DFT results

Crystal  System  Functional  Remark  C_Q (e²qQ/h) of ⁷¹Ga [MHz]
amorphous gallium-zinc oxide (2:1 Ga:Zn)  Ga atom (bonded to 6 O; to 5 O without the defect; 2.70 Å from the defect) at an O vacancy holding two H (charge +2; as one H on metal and a hydroxyl; the missing O was bonded to 2 Ga and 1 Zn; nearest metals Ga at 1.7 Å, Zn at 2.0 Å, Ga at 2.5 Å, Zn at 2.9 Å and Ga at 3.1 Å)  HSE06 on r2SCAN geometries  such values missed their lab check; a learned potential made the glass; includes a lasting rearrangement of the glass  -12.7